Q: What does ωB97X-D3(BJ) give for the gas-phase reaction HN(CH3)2 + cyclo[CH2SiH2CH2SiH2] → CH3N(CH3)SiH2CH2SiH2CH3 (second reactant: a molecular model of a carbosilane ring of two Si; surface modeled: a low-k organosilicate)?
A: The entropy of reaction at 298 K and 1 bar is -142.4 J/(mol K) and the zero-point energy difference (products minus reactants) is 4.2 kJ/mol.

Task: estimate the ωB97X-D3(BJ) result for the gas-phase ligand exchange Mo(CH2CHCH2)Cp(CO)2 + Al(CH3)3 → Mo(CH2CHCH2)(CH3)(CO)2 + Al(CH3)2Cp.
Answer: entropy of reaction at 298 K and 1 bar 38.8 J/(mol K) and zero-point energy difference (products minus reactants) -6.8 kJ/mol

Q: What does ωB97X-D3(BJ) give for Mo(CO)5 + CH3CH2I → Mo(C2H5)I(CO)5 (gas phase, oxidative addition) (remark: a species has a lower, rearranged form)?
A: The entropy of reaction at 298 K and 1 bar is -166.7 J/(mol K) and the zero-point energy difference (products minus reactants) is 2.7 kJ/mol.

Task: estimate the ωB97X-D3(BJ) result for the bimolecular gas-phase abstraction step Cl + SiHCl$_3$ → SiCl$_3$ + HCl.
Answer: entropy of reaction at 298 K and 1 bar 27.3 J/(mol K) and zero-point energy difference (products minus reactants) -6.4 kJ/mol

Q: What does ωB97X-D3(BJ) give for the formation of Al(C$_2$H$_4$)(C$_2$H$_5$)$_2$ and CH$_4$ from Al(C$_2$H$_5$)$_3$ and CH$_3$ via gas-phase abstraction?
A: The entropy of reaction at 298 K and 1 bar is -14.2 J/(mol K) and the zero-point energy difference (products minus reactants) is 7.9 kJ/mol.

Task: estimate the ωB97X-D3(BJ) result for the reaction MoOCl$_4$(g) + Si$_2$Cl$_6$(g) → MoO(SiCl$_3$)Cl$_3$(g) + SiCl$_4$(g).
Answer: entropy of reaction at 298 K and 1 bar -2.1 J/(mol K) and zero-point energy difference (products minus reactants) 0.7 kJ/mol

Task: estimate the ωB97X-D3(BJ) result for the gas-phase ligand exchange Pt(CH3)3Cp + AlH3 → PtH(CH3)2Cp + AlH2(CH3).
Answer: entropy of reaction at 298 K and 1 bar 21.7 J/(mol K) and zero-point energy difference (products minus reactants) 3.0 kJ/mol

Q: What does ωB97X-D3(BJ) give for the gas-phase abstraction Rh(cod)Cp + OH → Rh(cyclo[CH2CH2CHCHCH2CHCHCH])Cp + H2O (cod: 1,5-cyclooctadiene)?
A: The entropy of reaction at 298 K and 1 bar is 16.1 J/(mol K) and the zero-point energy difference (products minus reactants) is -4.0 kJ/mol.

Q: What does ωB97X-D3(BJ) give for the gas-phase reaction SiCl3(CH2CH2CH3) + Si(NH2)3 → SiCl2(CH2CH2CH3) + SiCl(NH2)3 (second reactant: a molecular model of a K centre, which is a threefold Si with an unpaired electron; surface modeled: silicon nitride)?
A: The entropy of reaction at 298 K and 1 bar is 3.8 J/(mol K) and the zero-point energy difference (products minus reactants) is 2.9 kJ/mol.

Q: What does ωB97X-D3(BJ) give for the gas-phase oxidative addition Ir(C2H4)(acac) + H2 → IrH2(C2H4)(acac) (acac: acetylacetonate)?
A: The entropy of reaction at 298 K and 1 bar is -122.5 J/(mol K) and the zero-point energy difference (products minus reactants) is 20.1 kJ/mol.

Task: estimate the ωB97X-D3(BJ) result for the gas-phase protolysis Ir(EtCp)(chd) + HI → Ir(chd)I + EtCpH (EtCpH: 1-ethylcyclopentadiene, chd: 1,3-cyclohexadiene).
Answer: entropy of reaction at 298 K and 1 bar 53.8 J/(mol K) and zero-point energy difference (products minus reactants) 9.7 kJ/mol

Q: What does ωB97X-D3(BJ) give for the gas-phase oxidative addition Ni(CO)3 + NH3 → NiH(NH2)(CO)3 (remark: a species has a lower, rearranged form)?
A: The entropy of reaction at 298 K and 1 bar is -132.2 J/(mol K) and the zero-point energy difference (products minus reactants) is -1.9 kJ/mol.